Q: What does HSE06 give for Pt in an interstitial position in 2H-molybdenum disulfide (remark: this charge state isn't settled)?
A: The closest platinum–sulfur distance, charge state +1 is 2.19 Å.